First-principles data

Formula, Space group, Theory, Result
InGaSe2I2, "P1, triclinic", DFT-LDA, highest zone-center phonon frequency of the computed cell 259.6 cm⁻¹
Li2PbGeTeS2Se, "Cm, monoclinic", MACE-MPA-0 (machine-learned potential), highest zone-center phonon frequency of the computed cell 355.1 cm⁻¹
Au2MnGeS4, "I-4, tetragonal", DFT (PBEsol), highest zone-center phonon frequency of the computed cell 363.5 cm⁻¹; maximum site-projected spin moment 3.928 μ_B
rubidium sodium hydride RbNa2H3, "Immm, orthorhombic", DFT (PBEsol), highest zone-center phonon frequency of the computed cell 900.2 cm⁻¹
rubidium lithium bismuth antimonide Rb4Li2BiSb, "Amm2, orthorhombic", HSE06 hybrid DFT, highest zone-center phonon frequency of the computed cell 425.1 cm⁻¹; mixing enthalpy with respect to Cmcm Rb2LiBi and Cmcm Rb2LiSb 0.322 meV/atom
Pt5Au, P2/m, PET-OMat-S (machine-learned potential), highest zone-center phonon frequency of the computed cell 179.9 cm⁻¹
Cs2Rb2Au2HCl, P2/m, r2SCAN meta-GGA, highest zone-center phonon frequency of the computed cell 512.6 cm⁻¹; mixing enthalpy with respect to P2/m Cs4Au2HCl and P2/m Rb4Au2HCl 4.124 meV/atom
Na2Ag2Br3I, P4/mmm, vdW-DF-cx, highest zone-center phonon frequency of the computed cell 217.5 cm⁻¹
TiSnTe2Se2, "C2, monoclinic", DFT-LDA, highest zone-center phonon frequency of the computed cell 351.9 cm⁻¹
Sc2InAl, P4/mmm, PET-MAD-S 1.6 (machine-learned potential), highest zone-center phonon frequency of the computed cell 297.1 cm⁻¹
strontium gold antimonide SrAuSb, "F-43m, cubic", r2SCAN meta-GGA, highest zone-center phonon frequency of the computed cell 151.3 cm⁻¹
PbSnSeTe, P21/m, HSE06 hybrid DFT, highest zone-center phonon frequency of the computed cell 122.9 cm⁻¹
NaLaLiInCl6, R3, HSE06 hybrid DFT, highest zone-center phonon frequency of the computed cell 251.5 cm⁻¹
yttrium sodium silver sulfide Y2NaAgS4, "Pm, monoclinic", r2SCAN meta-GGA, highest zone-center phonon frequency of the computed cell 312.1 cm⁻¹
indium sulfide In3S2, "C2/m, monoclinic", PET-OMAD-S (machine-learned potential), highest zone-center phonon frequency of the computed cell 220.7 cm⁻¹
MgZnSb2O7, "C2, monoclinic", MACE-MPA-0 (machine-learned potential), highest zone-center phonon frequency of the computed cell 854.6 cm⁻¹; mixing enthalpy with respect to C2/m Mg2Sb2O7 and C2/m Zn2Sb2O7 3.533 meV/atom